{"formula": "alpha-Al2O3", "sg": "R-3c", "case": "C on O's site next to Ca on Al's site, charge 0, spin 1/2, about C1 symmetry, nucleus: Al with 6 O at 1.84 to 2.02 Å, 2.56 Å from the atom with the most spin", "xc": "HSE", "remark": "this charge is never the stable one", "²⁷Al quadrupolar coupling constant [MHz]": 1.99, "asymmetry parameter of the electric-field-gradient (EFG) tensor": 0.48, "spin-up minus spin-down electron count in the atom's Voronoi cell [electrons]": 0.005, "l = 0 projected spin population in the atom's PAW sphere [electrons]": 0.002, "spin-up minus spin-down p occupation in the atom's PAW sphere [electrons]": 0.001, "Nd↑ − Nd↓ in the atom's PAW sphere [electrons]": 0.001}
{"formula": "AlN", "case": "defect pair of Ca replacing Al and Si replacing Al, charge +1, spin 1/2, about C1 symmetry, nucleus: Al with 4 N at 1.86 to 1.90 Å, 1.9 Å from the atom with the most spin, the lower in isotropic coupling's size of 2 such", "xc": "HSE", "²⁷Al quadrupolar coupling constant [MHz]": 6.50, "asymmetry parameter of the electric-field-gradient (EFG) tensor": 0.66, "spin-up minus spin-down electron count in the atom's Voronoi cell [electrons]": -0.004, "l = 0 projected spin population in the atom's PAW sphere [electrons]": -0.003, "spin-up minus spin-down p occupation in the atom's PAW sphere [electrons]": -0.006, "Nd↑ − Nd↓ in the atom's PAW sphere [electrons]": 0.003}